{"formula": "amorphous Si3N4 with 4.3 NH2 and 4.3 NH per nm², carrying the product of Ru(dmbd)(CO)3 → Ru(dmbd)(CO)2* + CO", "case": "reaction Ru(dmbd)(CO)2* + H2 → RuH(CO)2(dmbd·H)*, 1.16 nm² cell, gas at 10 Pa", "xc": "transition-state theory on optB88-vdW//r2SCAN+rVV10", "remark": "not checked against measurements; a higher saddle may lie on the way; its edge-sharing tetrahedra may be unusually reactive; one patch of a glass that a learned potential made; the slab has a lower form", "log k (base 10, k in s⁻¹) for the surface reaction from the adsorbed state at 250 °C": 1.0}